{"formula": "AlPd₂Sr", "sg": "P6₃/mmc", "xc": "r2SCAN", "ρλ product along the least favorable axis [×10⁻¹⁶ Ω m²]": 26.5}